Simulation summary

crystal; symmetry; method; result
monoclinic C14H12Br2HgN2O4; C2/c; r²SCAN+rVV10; "unsigned quadrupole coupling constant (QCC) of Hg 254 MHz; highest zero-field quadrupole resonance frequency of the Hg nuclei 133 MHz"
orthorhombic CsPaIrO6; Imma; DFT (r2SCAN); "unsigned quadrupole coupling constant (QCC) of Ir 235 MHz; highest zero-field quadrupole resonance frequency of the Ir nuclei 118 MHz"
tetragonal Ca2IrAgC; P4/mmm; DFT (r2SCAN); "unsigned quadrupole coupling constant (QCC) of Ir 1765 MHz; highest zero-field quadrupole resonance frequency of the Ir nuclei 882 MHz; principal EFG component Vzz at the Ag site 0.41 ×10²¹ V/m²; (Vxx − Vyy)/Vzz at the Ag site 0.00"
Ba4NiAu; C2/c; DFT (r2SCAN); "unsigned quadrupole coupling constant (QCC) of Au 92.9 MHz; highest zero-field quadrupole resonance frequency of the Au nuclei 47.9 MHz"
tetragonal YRh2Au; P4/mmm; DFT (r2SCAN); "unsigned quadrupole coupling constant (QCC) of Au 194 MHz; highest zero-field quadrupole resonance frequency of the Au nuclei 97.0 MHz"
monoclinic RbAuPSeS2; C2/m; r²SCAN+rVV10; "unsigned quadrupole coupling constant (QCC) of Au 685 MHz; highest zero-field quadrupole resonance frequency of the Au nuclei 343 MHz"
NaBa3Ir2O9; P63/mmc; DFT (r2SCAN); "unsigned quadrupole coupling constant (QCC) of Ir 291 MHz; highest zero-field quadrupole resonance frequency of the Ir nuclei 145 MHz"
orthorhombic RbHgScTe3; Cmcm; r²SCAN+rVV10; "unsigned quadrupole coupling constant (QCC) of Hg 110 MHz; highest zero-field quadrupole resonance frequency of the Hg nuclei 61.2 MHz"